Simulation summary

Sn diffusion along the symmetric tilt grain boundary of hcp Ru with boundary plane (11-22) and tilt axis [1-100] | RPBE (remark: the same calculation in r2SCAN missed its lab check) | ΔE_seg (reference: most stable solute site in bulk Ru, negative = segregation favored): -0.53 eV